Computed values

1. short-circuited CoAl/PbZr0.5Ti0.5O3/CoAl (001) heterostructure with Co-terminated CoAl and with PbZr0.5Ti0.5O3 in the tetragonal P4mm phase, 16 cation planes thick, ending in (Zr,Ti)O2 below and PbO above, ordered alloy, CsCl-type CoAl strained to fit the film, abrupt single-domain model, polarized away from the top interface, planes counted from the interface that the polarization points away from: r2SCAN+rVV10 (remark: not checked against measurements) out-of-plane polar cation-anion offset in cation plane 1 0.42 Å, out-of-plane polar cation-anion offset in cation plane 2 0.27 Å, out-of-plane polar cation-anion offset in cation plane 3 0.41 Å, out-of-plane polar cation-anion offset in cation plane 4 0.31 Å, out-of-plane polar cation-anion offset in cation plane 5 0.41 Å, out-of-plane polar cation-anion offset in cation plane 6 0.31 Å
2. amorphous oxide with a metal composition of In:Ga:Zn = 2:3:1, O atom (neighbours Ga at 1.88 Å (which has 4 O), Zn at 2.09 Å (4 O), In at 2.21 Å (5 O), Ga at 2.23 Å (5 O); 2.1 Å from the defect) at an O vacancy (charge +2; the missing O was bonded to 1 In and 2 Ga; nearest metals In at 2.0 Å, Ga at 2.3 Å, Ga at 2.5 Å, Ga at 3.5 Å and Ga at 3.7 Å): r2SCAN with half a core hole (remark: such values missed their lab check; a learned potential made the glass; includes a lasting rearrangement of the glass) shift of the onset of the O K-edge absorption (relative to the same atom without the defect) -0.69 eV, shift of the centroid of the O K-edge absorption (relative to the same atom without the defect) -0.68 eV
3. hydroxylated monoclinic HfO2(001) with 7.6×10¹⁴ cm⁻² bridging OH groups, reaction O-Hf(NMe2)3* + H2O → O-Hf(NMe2)2(OH)* + HNMe2 (co-reactant's ligand exchange; following O-H* + Hf(NMe2)4 → O-Hf(NMe2)3* + HNMe2; the grafted Hf is bonded to two O and one OH of the surface), in-plane supercell area 1.06 nm²: RPBE//r2SCAN+rVV10 (remark: r2SCAN+rVV10 missed its lab check on barriers; the path ends above the lowest product, and the step's own rise may be far lower) overall barrier (largest rise from any state to a later one, desorption included) 0.28 eV
4. AlN(10-10) with 1 ML OH atop surface Al and 1 ML H atop surface N (one per site), band of the O-H stretch of weakly hydrogen-bonded OH bonded to Al (one mode per cell) at the reacting site after the step O-H* + HfCl4 → O-HfCl3* + HCl, 0.9 nm² per periodic cell: DFT-PBEsol (remark: the product may have lower forms) mean length of the stretching bonds 0.973 Å
5. gaseous W(O)Me2, name: dimethyloxotungsten: binary-encounter-Bethe (BEB) theory on Hartree-Fock orbitals with an ωB97M-V threshold (remark: not checked against measurements; a ground state's spin is unsure) electron-impact ionization rate coefficient (Maxwellian electrons, kT = 2 eV) 3e-16 m³/s, electron-impact ionization rate coefficient (Maxwellian electrons, kT = 3 eV) 2.3e-15 m³/s, electron-impact ionization rate coefficient (Maxwellian electrons, kT = 5 eV) 1.5e-14 m³/s
6. reaction Al(C2H5)* → Al* + C2H5* on Al-terminated D023-ZrAl3(110): harmonic transition-state theory on RPBE//rev-vdW-DF2 log10 of the forward rate constant in s⁻¹ (200 °C) 3.2, log10 of the forward rate constant in s⁻¹ (300 °C) 4.8, log10 of the forward rate constant in s⁻¹ (400 °C) 6.0, log10 of the backward rate constant in s⁻¹ (300 °C, per site at unit coverages) 6.2
7. In-Zn-O in the amorphous phase (In:Zn at. ratio 1:2), O atom (bonded to 3 In and 1 Zn at 1.96 to 2.59 Å), melt-quench model no. 4, without defects: DFT-r2SCAN (remark: such values missed their lab check; a learned potential made the glass) quadrupole coupling C_Q of ¹⁷O 2.40 MHz, field-gradient asymmetry η 0.75
8. bare rutile GeO2(110), ordered monolayer of the amine C10H6F17N (R-NH2 → RNH2*, R = 1H,1H,2H,2H-perfluorodecyl), 2.8 molecules per nm², 1 per cell: BEEF-vdW on rev-vdW-DF2 geometries (remark: not checked against measurements; sensitive to the slab's thickness) reaction energy per molecule (from the uncoated surface and the gas, negative if favourable) -2.25 eV
9. Pd(111) slab, initially bare, with Br surface coverage of 1.3 atoms per square nanometre, 0.79 nm² slab cell: r2SCAN+rVV10 (remark: from a provisional projection; its electronic state is in doubt; r2SCAN+rVV10's magnetism here may be an artefact) mean ICOHP of the intact back bonds to Pd before the modification (surface Pd bonded to 1 Br of the added atoms) -0.91 eV, mean ICOHP of the intact back bonds to Pd after the modification (surface Pd bonded to 1 Br of the added atoms) -0.84 eV
10. monoclinic ZrO2 in P21/c, Tc on Zr's site, charge -1, spin 1, about C1 symmetry, nucleus: Zr with 7 O at 2.06 to 2.28 Å, 3.34 Å from the atom with the most spin: r2SCAN on HSE06 geometries (remark: not checked against measurements) quadrupole coupling eQVzz/h of ⁹¹Zr -27.4 MHz
11. anatase TiO2 (101) (bulk I41/amd, free-standing slab, 6 cation layers), 2×1 surface cell, unpassivated surfaces, 1 La_Ti and 1 F_O co-doping per 39 Å² supercell, dopants in the next-to-outermost cation layer: r2SCAN+rVV10 (remark: not checked against measurements) shortest distance from La to F 2.31 Å, mean change in the bond vectors far from the dopants 0.02 Å
12. amorphous oxide with a metal composition of In:Ga:Zn = 1:1:4, O atom (neighbours Ga at 1.85 Å (which has 4 O), Zn at 1.91 Å (4 O), In at 2.11 Å (5 O)), melt-quench model no. 5, without defects: HSE06 ΔSCF on r2SCAN geometries (remark: not checked against measurements; a learned potential made the glass) core-level O 1s binding-energy shift (relative to its element's mean in the defect-free film) -0.41 eV
13. silicon dangling bond back-bonded to three silicon atoms near the interface of HfSiO4 with Si(001), 0.6 Å into the Si from interface 1, the upper (001) face of Si against HfSiO4, total charge +1, reaction: Si-H + H on an anion → bare Si + H2: DFT-r2SCAN (remark: one path at one site in one model; the H2 is bound to the site; the same calculation in HSE06 missed its lab check) energy of the transition state relative to the neutral dangling bond alone, H2 in the gas and a hole at the valence edge of Si 0.22 eV, energy of the final state relative to the neutral dangling bond alone, H2 in the gas and a hole at the valence edge of Si 0.14 eV
14. the aqueous oxidation of the Si-C bond of Si(OSiH3)2(OH)-CH3 (a cluster model of a low-k organosilicate) by H2O2 with F⁻, 3 further explicit waters, etchant at 1 mol/L, its parts already together, multistep oxidation: PBE0-D3(BJ)/SMD//B3LYP-D4 (remark: this method missed its lab check) Gibbs energy of the reactant complex relative to the separated reactants (25 °C) 13.1 kJ/mol, Gibbs energy of the intermediate relative to the separated reactants (adduct, 25 °C) 74.6 kJ/mol, Gibbs energy of the second transition state relative to the separated reactants (C-O forms, Si-C breaks, O-O breaks and H transfer, 25 °C) 145.4 kJ/mol, Gibbs energy of the product complex relative to the separated reactants (25 °C) -324.2 kJ/mol
15. h-BN in P6_3/mmc, O-on-N substitution next to an O-on-N substitution, at the measured lattice, charge +1, spin 1/2, about Cs symmetry, nucleus: N with 3 B at 1.44 Å, 3.11 Å from the atom with the most spin: DD-PBE0 on HSE06 geometries isotropic ¹⁴N hyperfine coupling a 9.44 MHz, axial ¹⁴N hyperfine coupling b (A∥ = a + 2b) 1.95 MHz, quadrupole coupling eQVzz/h of ¹⁴N -0.17 MHz, net spin on the atom (in its Voronoi cell) 0.046 electrons
16. clean 2×1 Si(001) with all top-layer sites occupied by germanium, neutral Te atom on Si's site, in-plane supercell area 2.36 nm²: r2SCAN+rVV10 (remark: this method missed its lab check; may include the trapping of the dopant's carrier) segregation energy from the ninth atomic layer to the second atomic layer (negative if favourable) -1.79 eV, segregation energy from the ninth atomic layer to the third atomic layer (between the dimer rows) (negative if favourable) -0.80 eV, segregation energy from the ninth atomic layer to the fourth atomic layer (between the dimer rows) (negative if favourable) -0.67 eV, segregation energy from the ninth atomic layer to the sixth atomic layer (negative if favourable) -0.25 eV
17. 4H-SiC(0001) with a monolayer of H (one on each outermost Si atom), etch step (*C)SiH3 + *Si-H → *C-*Si + SiH4(g), where the two that stay were already bonded before the step (SiH4 leaving, with a neighbour's H; once the site has reacted with 2 H2), A_cell = 0.98 nm²: transition-state theory on HSE06-D3(BJ)//r2SCAN+rVV10 (remark: r2SCAN+rVV10 missed its lab check on barriers; on the hexagonally stacked one of this polytype's two terraces) log10 of the rate constant of crossing the barrier in s⁻¹ (25 °C) -7.8, log10 of the rate constant of crossing the barrier in s⁻¹ (250 °C) 1.4, log10 of the rate constant of crossing the barrier in s⁻¹ (600 °C) 6.3
18. rhombohedral YOF in R-3m, Gd on Y's site: DFT-HSE06 (remark: the carriers may be the host's own; a further charge may be stable) highest stable charge 0.00 e
19. wurtzite AlN with Zn on 16.7% of the cation sites and Zr on 16.7% of the cation sites, (0001) film at +1% biaxial strain, one quasi-random Al32Zn8Zr8N48 cell, uniform polarization reversal through the layered hexagonal structure: DFT-PBEsol (remark: the same calculation in r2SCAN+rVV10 missed its lab check; real films switch at far lower fields) intrinsic coercive field from the path's steepest slope (forward) 20.6 MV/cm, intrinsic coercive field from the path's steepest slope (backward) 20.4 MV/cm
20. BCl3 adsorbed on the clean RuO2(110) surface, coverage 0.85 × 10¹⁴ cm⁻², molecular state: r2SCAN+rVV10 (remark: the slab's magnetism is unchecked; the slab's magnetism is probably much exaggerated; at best metastable, as a reacted form is lower in r2SCAN+rVV10) deformation energy of the surface 0.98 eV, deformation energy of the adsorbate 2.01 eV, interaction energy of the deformed adsorbate and surface -4.70 eV, nonlocal dispersion term of the adsorption energy -0.52 eV, zero-point energy change on adsorption 0.04 eV, highest harmonic wavenumber of the adsorbate 894 cm-1
21. HfC in Fm-3m, Ru-on-Hf substitution: PBEsol on r2SCAN geometries (remark: not checked against measurements) solution energy (against bulk Ru and bulk Hf) 4.17 eV
22. gaseous MoO(OMe), name: methoxooxomolybdenum: G0W0@ωB97X-D3(BJ)//ωB97X-D3(BJ) (remark: not checked against measurements) binding energy of occupied level 7 (counted from the highest, with levels of like energy grouped) 12.7 eV, binding energy of occupied level 8 (counted from the highest, with levels of like energy grouped) 12.9 eV, binding energy of occupied level 9 (counted from the highest, with levels of like energy grouped) 13.0 eV, binding energy of occupied level 10 (counted from the highest, with levels of like energy grouped) 15.9 eV, binding energy of occupied level 11 (counted from the highest, with levels of like energy grouped) 16.3 eV, binding energy of occupied level 12 (counted from the highest, with levels of like energy grouped) 22.5 eV
23. (111) surface of nickel carrying 1.2 Cl per nm² on the terrace, etch step *Ni + *Cl → NiCl(g) (the Ni is an adatom, and takes Cl from the terrace), 0.83 nm² slab cell: RPBE//r2SCAN+rVV10 (remark: not checked against measurements; a higher saddle may lie on the way; the open-shell product is less sure) overall barrier (largest rise from any state to a later one, desorption included) 2.33 eV
24. acid ionization [Pb(C2O4)(H2O)2](aq) ⇌ H⁺(aq) + [Pb(C2O4)(OH)(H2O)]⁻(aq), ligand, in any protonation state: oxalate: PBE0-D3(BJ)/SMD//B3LYP-D4 with no outer waters and a literature proton hydration energy (remark: the same calculation in ωB97M-V/SMD missed its lab check; the method's mean absolute error on like measurements is 4.1 log units) pKa at 25 °C 11.7